Formula & Symmetry & Method & Permittivity at 633 nm (ε1) & Permittivity at 633 nm (ε2) \\
\hline
Pb3 Sr2 & P4/mbm, No. 127 & DFT (r2SCAN) & -3.7 & 17 \\
Ag1 Pd1 Pt2 & P4/mmm, No. 123 & DFT (r2SCAN) & -17 & 18 \\
YCoAl5 & P4/mmm & DFT (r2SCAN) & 4.7 & 19 \\
Nb4VW5 & P4/mmm & DFT (r2SCAN) & -3.7 & 21 \\
Bi1 Mg14 Si1 & Amm2, No. 38 & DFT (r2SCAN) & -29 & 16 \\
Ag2 Bi3 Sr3 & Cmcm, No. 63 & r2SCAN+rVV10 & 11 & 12 \\
ScTa2Ir9 & P4/mmm & DFT (r2SCAN) & 15 & 21 \\
Sc4PtZnGa2 & R-3m & DFT (r2SCAN) & 2.1 & 17 \\
Au4 Cu4 In1 & I4/m, No. 87 & DFT (r2SCAN) & -11 & 7.5 \\
La2Ag3InGa4 & P-4m2 & DFT (r2SCAN) & -3.6 & 18 \\
BaCa2Ga2Al3 & P63/mmc & DFT (r2SCAN) & 1.9 & 22 \\
Ca2Pt6GeP & Pmmn & DFT (r2SCAN) & 0.09 & 16 \\
BaAg2BS4 & I-42m & DFT (r2SCAN) & 2.7 & 1.5 \\
1H-CaAlSi & P-6m2 & DFT (r2SCAN) & 6.5 & 7.5 \\
ordered Ba₀.₂Ca₀.₈Au & P4/mmm, No. 123 & DFT (r2SCAN) & -4.0 & 4.0 \\
Ni1 Ta2 & Fmmm, No. 69 & DFT (r2SCAN) & -9.1 & 24 \\